Simulation summary

crystal, symmetry, system, functional, result
WTaCSi, R3m, -, DFT (PBEsol), volume 13.3 Å^3/atom
ordered SnS₀.₅Se₁.₅, No. 12, -2% biaxial strain in the (100) plane, PBEsol+D3, computed minimum direct energy gap 0.513 eV